Computed values

Calculations on the (100) surface plane of orthorhombic Ca$_{2}$SnO$_{4}$ (calcium orthostannate) (Pbam, no. 55) (8.6 Å thick) with HSE yield a computed E$_{g}$ of 2.95 eV. In experiments on bulk Ca2SnO4 (Pbam), the band gap is 5.05 eV.
Calculations on monoclinic InAg$_{2}$Sr$_{2}$ (C2/c, no. 15) with HSE (remark: doubtful: it includes the strain energy of another functional's geometry) yield a heat of formation of -0.36 eV per atom.
Calculations on rhombohedral Ga$_{2}$RuCa (R$\bar{3}$m, no. 166) with PET-MAD-S 1.6 (machine-learned potential) yield a second-order elastic constant C$_{44}$ of 26.51 GPa, a VRH Poisson's ratio of 0.308, a polycrystalline longitudinal sound velocity of 4.464 km s⁻¹, a S-wave velocity of the polycrystalline material of 2.349 km s⁻¹ and an elastic-constant Debye temperature T$_{D}$ of 287.7 K.
Calculations on a neutral Nb vacancy (site 2 of 2) in Ti4Nb3N7 (C2/m) (42-atom cell) with r²SCAN yield a mean outward NN displacement Δr around the defect of 0.004 Å and a largest atomic shift in the host crystal of 0.137 Å.
With r²SCAN, we obtain for trigonal Zr$_{3}$HfSb$_{2}$P$_{2}$(11$\bar{2}$0) (P3m1, no. 156) (5.7 Å thick) a surface formation energy of 1.55 J/m².
Calculations on Ba4Ag2N (P21/m) with PET-OMAD-S (machine-learned potential) yield a V/N of 37.9 Å³/atom.
Calculations on the (001) surface plane of orthorhombic HfB (hafnium monoboride) (Cmcm, no. 63) (6.4 Å thick) with optB86b-vdW yield a mean density of states in a window of roughly ±0.2 eV centred on E$_{F}$ of 0.578 states/eV per atom.
With GGA-PBEsol, we obtain for orthorhombic SnAl$_{4}$La$_{2}$Si$_{3}$ (Amm2, no. 38) a computed E$_{g}$ of 0.00 eV.
Calculations on In5Ga3P4As4 (Cm) with HISS yield a computed largest energy gap near the Fermi level of 1.405 eV and a computed energy gap between occupied and unoccupied states of 1.405 eV.
With r²SCAN, we obtain for B7N4P3 (Imm2) a computed largest energy gap near the Fermi level of 0.989 eV and a computed energy gap between occupied and unoccupied states of 0.989 eV.
Calculations on N substituting for O in Ca4OCl6 (P63mc) (1 in 4) with r²SCAN yield an energy of substitution of 6.22 eV.
Calculations on trigonal Al$_{9}$FeMg$_{3}$Si$_{5}$ (P31m, no. 157) with rMGGAC yield a mean density of states in a window of roughly ±0.4 eV centred on E$_{F}$ of 0.171 states/eV per atom.
With GGA-PBEsol, we obtain for a neutral O interstitial in Pt5In2 (Cccm) (28-atom cell, Pt-rich) an E$_{f}$ of -0.24 eV.
With GGA-PBEsol, we obtain for Au substituting for Pt (next to 6 Al and 3 Zr) in ZrPtAl (P-62c) (1 in 12) a mean density of states in a window of roughly ±0.4 eV centred on E$_{F}$ of 0.466 states/eV per atom.
Calculations on beta-copper(II) orthovanadate with HSE (remark: not the ground state; doubtful: it includes the strain energy of another functional's geometry) yield a heat of formation of -1.67 eV per atom.
Calculations on the (100) surface of LaIr2In2 (I4/mmm) (6.4 Å film) with HSEsol+SOC yield a computed E$_{g}$ of 0.00 eV.
Calculations on the (100) surface plane of orthorhombic CaO$_{2}$ (calcium peroxide) (Pna2$_{1}$, no. 33) (7.0 Å thick) with PBEsol+D3(BJ) yield an E$_{vac}$ − E$_{CBM}$ of 1.20 eV.
Calculations on a (001) thin film of AgNiO$_{2}$ (silver nickelate) (≈7-Å-thick layer with the outermost Ag substituted by Cu, indices in the ordered crystal's lattice basis) with GGA-PBEsol yield a nearest-neighbor distance averaged over all atoms of 1.890 Å, a thickness between the outermost atoms of 5.215 Å and a nearest-neighbour separation between a substitutional atom and the host film of 1.891 Å.
Calculations on orthorhombic Cd$_{4}$PbTe$_{5}$(100) (Imm2, no. 44) (9.2 Å thick) with MS2 yield an E$_{vac}$ − E$_{CBM}$ of 3.62 eV.
Calculations on neutral interstitial N in orthorhombic KH$_{2}$N (P2$_{1}$2$_{1}$2, no. 18) (cell size N$_{atoms}$ = 32) with HSE yield a computed largest energy gap near the Fermi level of 2.892 eV, a computed energy gap between occupied and unoccupied states of 2.892 eV and a net spin magnetization integrated over the cell of 1 μ_B.
With r²SCAN, we obtain for Li substituting for Pb in PbTi3O7 (P21/m) (1 in 4) a largest local magnetic moment (spin contribution) of 0.200 μ_B.
With TPSS, we obtain for orthorhombic Ta$_{2}$Tl$_{3}$RbS$_{2}$Br$_{10}$ (Pmm2, no. 25) (remark: doubtful: it includes the strain energy of another functional's geometry) an enthalpy of mixing ΔH$_{mix}$ from the I4mm end members Tl$_{2}$TaSBr$_{5}$ and Rb$_{2}$TaSBr$_{5}$ of 1.351 meV per atom.
With HSE, we obtain for VMoPt14 (P4/mmm) a mean density of states in a window of roughly ±0.4 eV centred on E$_{F}$ of 0.700 states/eV per atom, a spin polarization near the Fermi level of 7.87 % and a largest local magnetic moment (spin contribution) of 1.899 μ_B.
Calculations on the (001) surface plane of tetragonal BeP$_{2}$ (beryllium diphosphide) (P4$_{1}$2$_{1}$2, no. 92) (4.2 Å thick) with HSE06+BSE yield a binding energy E$_{b}$ of the lowest-energy direct exciton of 1.002 eV and an energy of the lowest optically active exciton of 1.517 eV.
Calculations on Ge incorporated on the Sb sublattice in monoclinic Zn$_{3}$SbI$_{3}$ (Pm, no. 6) (1 of 4 replaced) with HSE (remark: doubtful: it includes the strain energy of another functional's geometry) yield an energy of substitution of 1.50 eV.
Calculations on tetragonal Al$_{3}$CuRu$_{2}$(100) (P4/nmm, no. 129) (10.6 Å thick) with HSE12s yield a computed E$_{g}$ of 0.00 eV.
Calculations on monoclinic BiGa$_{2}$In$_{6}$(010) (C2/m, no. 12) (7.0 Å thick) with GGA-PBEsol yield a WF of 4.00 eV.
With r²SCAN+D3(BJ)-ATM, we obtain for triclinic Mo$_{10}$Zr$_{10}$B$_{2}$C$_{13}$ (P1, no. 1) (distant pair) a mean density of states in a window of roughly ±0.4 eV centred on E$_{F}$ of 0.430 states/eV per atom.
With GGA-PBEsol, we obtain for neutral interstitial P in tetragonal PdPt$_{4}$CrP (P4/mmm, no. 123) (cell size N$_{atoms}$ = 28) a largest atomic shift in the host crystal of 0.279 Å.
With BEEF-vdW, we obtain for a neutral missing Cu atom (site 2 of 5) in hexagonal Cu$_{15}$Ni (P$\bar{6}$m2, no. 187) (cell size N$_{atoms}$ = 48) a mean density of states in a window of roughly ±0.4 eV centred on E$_{F}$ of 0.355 states/eV per atom.
With HSE, we obtain for Al substituting for In (12-fold site) in YAgIn5 (P4/mmm) (3.33% Al) a mean density of states in a window of roughly ±0.4 eV centred on E$_{F}$ of 0.355 states/eV per atom.
Calculations on monoclinic InSbTe$_{3}$ (Cm, no. 8) with PBEsol+D3(BJ) yield a mean density of states in a window of roughly ±0.4 eV centred on E$_{F}$ of 0.226 states/eV per atom.